Calculated properties

| formula | symmetry | system | method | remark | result |
|---|---|---|---|---|---|
| LaSiBi2 | P4/mmm | - | DFT-HSE06 | doubtful | density of states within about 0.2 eV of the Fermi energy 0.470 states/eV per atom; average band velocity magnitude at EF 8.059 10⁵ m/s |
| TiMo5Ge2 | P-4m2 | at 12 GPa | BLYP | - | density of states within about 0.2 eV of the Fermi energy 0.456 states/eV per atom |
| niobium(IV) sulfide | R-3m | uniaxial strain ∥ [11-20]: -2% | HISS | - | density of states within about 0.2 eV of the Fermi energy 0.465 states/eV per atom; average band velocity magnitude at EF 5.691 10⁵ m/s |
| YRu | R-3m | - | DFT-HSE06 | - | density of states within about 0.2 eV of the Fermi energy 0.559 states/eV per atom; average band velocity magnitude at EF 6.588 10⁵ m/s; GH 28.80 GPa; Young's modulus E in the Hill approximation 79.09 GPa; total energy with respect to the CsCl structure type 413.2 meV atom⁻¹; ν_VRH 0.373 |
| HgZr2Mo | P4/mmm | - | DFT-r2SCAN | - | density of states within about 0.2 eV of the Fermi energy 0.763 states/eV per atom; average band velocity magnitude at EF 3.940 10⁵ m/s |
| KU2Te6 | Immm | - | PBEsol+SOC | - | density of states within about 0.2 eV of the Fermi energy 1.328 states/eV per atom; highest spin magnetic moment among all atomic sites 1.597 μ_B; max. abs. orbital moment on a single atom 2.306 μ_B |
| In2Ga2Sn3 | P-1 | - | BEEF-vdW | - | density of states within about 0.2 eV of the Fermi energy 0.451 states/eV per atom |
| LaCe2In2 | Imm2 | - | MS-PBEl | - | density of states within about 0.2 eV of the Fermi energy 1.393 states/eV per atom; spin polarization P close to the Fermi level 51.76 %; highest spin magnetic moment among all atomic sites 0.864 μ_B |
| BaPdPt2O6 | Cmmm | lattice fixed to that of SrPdPt2O6 | SCAN+rVV10 | - | density of states within about 0.2 eV of the Fermi energy 0.129 states/eV per atom |
| ScSi2 | Cmcm | - | DFT-PBEsol | - | density of states within about 0.2 eV of the Fermi energy 0.363 states/eV per atom |
| Mn2MoN | R3m | -2% biaxial strain in the (11-20) plane | DFT-HSE06 | - | density of states within about 0.2 eV of the Fermi energy 0.444 states/eV per atom; spin polarization P close to the Fermi level -7.80 %; highest spin magnetic moment among all atomic sites 2.917 μ_B |
| Cu7Al | Fm-3m | - | WC | - | density of states within about 0.2 eV of the Fermi energy 0.254 states/eV per atom |
| NbNiSi3 | Cmmm | - | r2SCAN+rVV10 | - | density of states within about 0.2 eV of the Fermi energy 0.469 states/eV per atom |
| RuPd3Ge2Si2 | P4mm | +1.5% biaxial strain in the (001) plane, other dimensions held | DFT-PBEsol | - | density of states within about 0.2 eV of the Fermi energy 0.249 states/eV per atom; spin polarization P close to the Fermi level 20.36 %; highest spin magnetic moment among all atomic sites 0.478 μ_B; E(ε) − E(0) 6.912 meV atom⁻¹; average in-plane normal stress (+ tensile, − compressive) 5.136 GPa |
| ZrWS4 | P2/m | - | rev-vdW-DF2 | - | density of states within about 0.2 eV of the Fermi energy 0.531 states/eV per atom; GH 34.63 GPa; Young's modulus E in the Hill approximation 83.08 GPa; ν_VRH 0.200 |
| MoRu2Al6 | Fmmm | - | rVV10 | - | density of states within about 0.2 eV of the Fermi energy 0.714 states/eV per atom |
| Co5Ni3Pt2 | Amm2 | [010], [001] shear strain component = +2.25% | DFT-PBEsol | - | density of states within about 0.2 eV of the Fermi energy 1.025 states/eV per atom; spin polarization P close to the Fermi level -67.78 %; highest spin magnetic moment among all atomic sites 1.812 μ_B; E(ε) − E(0) 2.011 meV atom⁻¹; shear stress τ 2.480 GPa |
| LaPt4AuGa2 | R-3m | lattice fixed to that of LaPt4CuGa2 | vdW-DF2 | - | density of states within about 0.2 eV of the Fermi energy 0.507 states/eV per atom |
| Ir7RhNi2 | P3m1 | -3% uniaxial strain along [0001] | DFT-PBEsol | doubtful: the average over energy may be far from the value at the Fermi level itself, and can even change the other way | density of states within about 0.2 eV of the Fermi energy 1.291 states/eV per atom |
| AuRh7 | Fm-3m | - | DFT-r2SCAN | - | density of states within about 0.2 eV of the Fermi energy 1.594 states/eV per atom; GH 125.6 GPa; Young's modulus E in the Hill approximation 324.8 GPa; C11 386.3 GPa; C44 152.8 GPa; S-wave velocity of the polycrystalline material 3.057 km/s |
| Pd2In3 | P-3m1 | - | BEEF-vdW | - | density of states within about 0.2 eV of the Fermi energy 0.332 states/eV per atom |
| Ba4Pt | Pm-3m | - | MS-B86bl | - | density of states within about 0.2 eV of the Fermi energy 0.775 states/eV per atom |
| copper silicofluoride | R-3 | - | DFT-r2SCAN | - | density of states within about 0.2 eV of the Fermi energy 0.669 states/eV per atom; spin polarization P close to the Fermi level -100 %; highest spin magnetic moment among all atomic sites 0.821 μ_B |
| Hf2RePt | P4/mmm | - | DFT (LDA) | - | density of states within about 0.2 eV of the Fermi energy 0.491 states/eV per atom; average band velocity magnitude at EF 5.162 10⁵ m/s |
| Pb2HgS3 | I4/mmm | - | DFT-r2SCAN | - | density of states within about 0.2 eV of the Fermi energy 0.068 states/eV per atom |
| neptunium monosulfide | Fm-3m | - | DFT-PBEsol | doubtful: the average over energy may be far from the value at the Fermi level itself, and can even change the other way | density of states within about 0.2 eV of the Fermi energy 2.952 states/eV per atom |
| CrCo3 | Pm-3m | - | LAK | - | density of states within about 0.2 eV of the Fermi energy 1.361 states/eV per atom; average band velocity magnitude at EF 2.152 10⁵ m/s |
| Fe4TiSi3 | P4/mmm | +2% (001) biaxial strain | DFT-PBEsol | - | density of states within about 0.2 eV of the Fermi energy 0.255 states/eV per atom; E(ε) − E(0) 13.14 meV atom⁻¹; average in-plane normal stress (+ tensile, − compressive) 9.878 GPa |
| η-AuSn4 | Ccce | [001], [100] shear strain component = +5.4% | LDA (VWN) | - | density of states within about 0.2 eV of the Fermi energy 0.452 states/eV per atom |
| Zr5S4 | I4/m | +0.75% (001) biaxial strain | r2SCAN-L | - | density of states within about 0.2 eV of the Fermi energy 0.748 states/eV per atom |
| Y3RuGa3Ge2 | P-62m | - | v2-sregTM | - | density of states within about 0.2 eV of the Fermi energy 0.343 states/eV per atom |
| CoIn6 | P4/mmm | uniaxial strain ∥ [100]: +2% | AM05 | - | density of states within about 0.2 eV of the Fermi energy 0.625 states/eV per atom |